Simulation summary

We ran HSE on Fe interstitial near the Si4O5N2–Si(001) interface (0.2 Å into the Si from interface 2, bonded to 1 N + 4 Si at charge +2, bonded to 1 N + 5 Si at charge -1, Fermi level at the VBM of Si, against bcc Fe) (remark: one site in one model; a hybrid's energy for a metal is a doubtful reference; not checked against measurements) and found that its formation energy for a defect charge of +1 is 1.21 eV and its formation energy for a defect charge of 0 is 2.37 eV.
When a Cl atom (bonded to In of the surface) of the adsorbed product of the step MoO2Cl2 → MoO2Cl* + Cl* on bare InAs(110) (coverage 0.64 per nm²) is calculated with r2SCAN ΔSCF on r2SCAN+rVV10 geometries (remark: not checked against measurements; the product may have lower forms), the Cl 2p3/2 binding energy minus that of Cl bonded to Mo in gaseous MoO2Cl2 is -4.08 eV, the initial-state contribution to the Cl 2p3/2 core-level shift relative to Cl bonded to Mo in gas-phase MoO2Cl2 is -2.24 eV and the final-state contribution to the Cl 2p3/2 core-level shift relative to Cl bonded to Mo in gas-phase MoO2Cl2 is -1.84 eV.